With DD-RSH-CAM, we obtain for Ca2LaFeO6 (space group R-3) (remark: not the ground state) a theoretical widest gap near the Fermi level of 1.771 eV, a theoretical gap between filled and empty levels of 1.771 eV and a largest spin moment on one atom of 3.635 μB.
With MACE-MPA-0 (machine-learned potential), we obtain for CaMgO8W2 (space group No. 82) a volume of 13 Å³/atom.
With BEEF-vdW, we obtain for the Cd_{In} defect in InO6ScZn3 (space group No. 160) (1 out of 4) a net spin moment of the cell of 0.984 μB and a largest spin moment on one atom of 0.119 μB.
With DFT-r2SCAN, we obtain for AuBaInZn (space group No. 160) a density of states within about 0.4 eV of the Fermi level of 0.620 states/eV per atom.
With DFT-r2SCAN, we obtain for a neutral Y vacancy in RbLi2YCl6 (space group R-3) (40-atom cell, from the pure elements) a formation energy of 14.1 eV.
Calculations on the Br_{S} defect in Al2Na2SSe3 (space group No. 5) (1 out of 6) with MACE-MPA-0 (machine-learned potential) yield a substitution energy of 0.8 eV.
With rev-vdW-DF2, we obtain for ordered TaTe1.75S0.25 (space group No. 6) a theoretical band gap of 0.0 eV.
With HSEsol, we obtain for vanadium(III) oxide(1 0 0) (space group No. 12) (9.9 Å thin film) (remark: doubtful: it includes the strain energy of another functional's geometry) a surface energy of 1.2 J/m2.
With r2SCAN+SOC, we obtain for Pt3VZn2(1 0 1) (space group No. 123) (10.7 Å thin film) a work function of 4.8 eV.
Calculations on the Rb_{Ba} defect in Ba2In3MgPd4 (space group No. 21) (1 out of 6) with PET-OMat-S (machine-learned potential) yield a substitution energy of 1.5 eV.
Calculations on GeIn4Se8Sn (space group No. 160) with DFT-PBEsol yield a density of states within about 0.4 eV of the Fermi level of 0.276 states/eV per atom.
With HSEsol, we obtain for the Sc_{Ca} defect (10-fold site) in Ca5Pt2 (space group No. 2) (1 out of 20) a density of states within about 0.4 eV of the Fermi level of 0.475 states/eV per atom.